* Be$_2$GeP$_4$Sn (I$\bar{4}$): DFT (r2SCAN) average on-site force constant of Be 136 N/m, average on-site force constant of Sn 215 N/m, average on-site force constant of Ge 216 N/m, average on-site force constant of P 196 N/m
* EuMg$_2$Sb$_2$ (P$\bar{3}$m1): r2SCAN+rVV10 average on-site force constant of Eu 61 N/m, average on-site force constant of Mg 70 N/m, average on-site force constant of Sb 98 N/m
* Al$_{13}$Cr$_4$Si$_4$ (F$\bar{4}$3m): DFT (r2SCAN) average on-site force constant of Cr 279 N/m, average on-site force constant of Al 111 N/m, average on-site force constant of Si 202 N/m
* K$_2$MoO$_9$P$_2$ (C2/c): DFT (r2SCAN) average on-site force constant of K 36 N/m, average on-site force constant of Mo 791 N/m, average on-site force constant of P 1013 N/m, average on-site force constant of O 344 N/m
* barium calcium oxide BaCaO2 (Pnma): DFT (r2SCAN) average on-site force constant of Ba 98 N/m, average on-site force constant of Ca 157 N/m, average on-site force constant of O 95 N/m
* LaRhTe (F-43m): r2SCAN+rVV10 average on-site force constant of La 136 N/m, average on-site force constant of Rh 43 N/m, average on-site force constant of Te 107 N/m
* Ca$_3$MoN$_3$ (Cmcm): DFT (r2SCAN) average on-site force constant of Ca 110 N/m, average on-site force constant of Mo 400 N/m, average on-site force constant of N 167 N/m
* GdRbSe$_2$ (R$\bar{3}$m): r2SCAN+rVV10 average on-site force constant of Rb 36 N/m, average on-site force constant of Gd 116 N/m, average on-site force constant of Se 83 N/m
* As$_2$Ca$_4$Te (Fd$\bar{3}$m): r2SCAN+rVV10 average on-site force constant of Ca 77 N/m, average on-site force constant of As 100 N/m, average on-site force constant of Te 61 N/m
* EuOs$_2$P$_2$ (I4/mmm): DFT (r2SCAN) average on-site force constant of Eu 66 N/m, average on-site force constant of Os 291 N/m, average on-site force constant of P 221 N/m
* C6H6N4S2 (P21/c): r2SCAN+rVV10 average on-site force constant of C 737 N/m, average on-site force constant of H 254 N/m, average on-site force constant of N 709 N/m, average on-site force constant of S 312 N/m
* LiPSr (P6$_3$/mmc): DFT (r2SCAN) average on-site force constant of Li 53 N/m, average on-site force constant of Sr 72 N/m, average on-site force constant of P 84 N/m
* CHN5O3 (Cc): r2SCAN+rVV10 average on-site force constant of C 827 N/m, average on-site force constant of H 192 N/m, average on-site force constant of N 719 N/m, average on-site force constant of O 442 N/m
* zirconium carbosulfide MAX phase (P6$_3$/mmc): DFT (r2SCAN) average on-site force constant of Zr 231 N/m, average on-site force constant of C 201 N/m, average on-site force constant of S 159 N/m
* CoNbO$_6$Sr$_2$ (Fm$\bar{3}$m): r2SCAN+U average on-site force constant of Sr 103 N/m, average on-site force constant of Co 444 N/m, average on-site force constant of Nb 505 N/m, average on-site force constant of O 215 N/m
* AlCr$_6$Ga (Pm$\bar{3}$): DFT (r2SCAN) average on-site force constant of Cr 117 N/m, average on-site force constant of Ga 133 N/m, average on-site force constant of Al 146 N/m
* NiCN2 (P63/mmc): DFT (r2SCAN) average on-site force constant of Ni 167 N/m, average on-site force constant of C 855 N/m, average on-site force constant of N 494 N/m
* AlO$_6$TeY (P$\bar{3}$1c): DFT (r2SCAN) average on-site force constant of Y 189 N/m, average on-site force constant of Al 321 N/m, average on-site force constant of Te 814 N/m, average on-site force constant of O 254 N/m
* AgCrF$_6$Zn (P$\bar{3}$1c): r2SCAN+U average on-site force constant of Ag 53 N/m, average on-site force constant of Zn 175 N/m, average on-site force constant of Cr 455 N/m, average on-site force constant of F 124 N/m
* AsPRu (Pmn2$_1$): DFT (r2SCAN) average on-site force constant of Ru 307 N/m, average on-site force constant of As 215 N/m, average on-site force constant of P 231 N/m
* BeO$_4$Zn$_3$ (Pmn2$_1$): DFT (r2SCAN) average on-site force constant of Zn 185 N/m, average on-site force constant of Be 226 N/m, average on-site force constant of O 232 N/m
* CrLi$_2$O$_4$V (C2/m): r2SCAN+U average on-site force constant of Li 49 N/m, average on-site force constant of Cr 368 N/m, average on-site force constant of V 329 N/m, average on-site force constant of O 206 N/m
* La$_2$MgO$_6$Ru (R$\bar{3}$): DFT (r2SCAN) average on-site force constant of La 156 N/m, average on-site force constant of Mg 192 N/m, average on-site force constant of Ru 543 N/m, average on-site force constant of O 167 N/m
* Ba$_2$InNbO$_6$ (barium indium niobate) (Fm$\bar{3}$m): DFT (r2SCAN) average on-site force constant of Ba 97 N/m, average on-site force constant of In 272 N/m, average on-site force constant of Nb 451 N/m, average on-site force constant of O 167 N/m